DFT results

[hybrid DFT (HSE06)] monoclinic hafnium(IV) oxide, pair made of Ba incorporated on the Hf sublattice and Nb incorporated on the Hf sublattice (Ba_{Hf}–Nb_{Hf}), charge 0, spin 1/2, about C1 symmetry, nucleus: O with 1 O at 2.04 Å and 4 Hf at 2.13 to 2.77 Å, with the most spin (remark: this charge is never the stable one): principal ¹⁷O hyperfine value (smallest in size) = 3.99 MHz, principal ¹⁷O hyperfine value (middle in size) = 5.59 MHz, principal ¹⁷O hyperfine value (largest in size) = -258 MHz, core-polarization part of the isotropic ¹⁷O hyperfine coupling = 75.5 MHz